First-principles data

compound & space group & case & method & remark & result \\
\hline
Mg3S2Se & Immm & (010) surface, 7.9 Å film & HISS & - & calculated energy gap 3.4 eV \\
MgSc3Ru2 & P4/mmm, No. 123 & - & TM & - & DOS near E_F (about ±0.4 eV) 0.559 states/eV per atom \\
Fr3CuAg2Sb2 & C2/m & - & r2SCAN & doubtful: the cell and its end members may not have kept one structure & excess enthalpy over a mechanical mixture of R-3m Fr3Ag3Sb2 and R-3m Fr3Cu3Sb2 -0.360 meV per atom \\
Ti5Ge & Cmmm & (010) surface, 6.4 Å film & r2SCAN+SOC & - & DOS near E_F (about ±0.2 eV) 1.940 states/eV per atom \\
BaSrCo4O6 & C2/m, No. 12 & - & BEEF-vdW & - & magnetic moment 0.5 μ_B/atom \\
AgNCO & P21/m, No. 11 & - & HSE12 & - & m_h* (harmonic average over directions) 1.419 m_e \\
Ca2FeWO6 & R3, No. 146 & Nb substitutional on W (Nb_W), 1 in 4 & PBEsol+DMFT & - & maximum PM-phase persistent d-shell moment 4.733 μ_B; largest instantaneous d-electron local moment 4.760 μ_B \\
rock-salt InAs & Fm-3m, No. 225 & neutral Fe at an interstitial site (Fe_i), 32-atom cell, In-rich & r2SCAN & doubtful & energy of formation -0.6 eV \\
LiLa2ReO6 & P21/c & neutral Li-on-La antisite, 40-atom cell, from the pure elements & PBEsol & - & energy of formation 3.4 eV \\
MoMnFeGa(110) slab & F-43m, No. 216 & 6.1 Å film & r2SCAN & doubtful & magnetic moment 1.3 μ_B/atom \\
MnZnCr3AlSe8 & R3m & - & r2SCAN & - & electron band mass 0.45 m_e \\
TiSn3S8 & P3m1, No. 156 & N substitutional on S (N_S) (site 6 of 8), 1 in 24 & LDA & - & total magnetic moment per cell 1 μ_B; maximum site-projected spin moment 0.783 μ_B \\